## AuPdSc2 (110) surface [P4/mmm], 9.4 Å film
DFT-HSE06 results
WF: 3.46 eV

## Y2RhSn [P21/m], (010) surface, 7.7 Å film
DFT-r2SCAN results
WF: 3.36 eV

## RhIn2, (10-10) film, about 13 Å thick
vdW-DF-cx results
WF: 4.32 eV

## LaPtGa2, (001) film, about 9 Å thick (on the ordered crystal's own axes), with Al for the outermost Ga
HISS results
WF: 4.02 eV

## Rh3BSn (100) surface [I4/mcm], 11.4 Å film
DFT-HSE06 results
WF: 4.35 eV

## CoIr2 (001) surface [C2/m], 12.0 Å film
DFT-r2SCAN results
WF: 5.20 eV

## Bi4SnSc5 (100) surface [I4/m], 9.4 Å film
DFT-r2SCAN results
WF: 4.40 eV

## MoPt6Ni5, (001) film, about 11 Å thick ({110} on the underlying tetragonal axes)
optPBE-vdW results
WF: 5.36 eV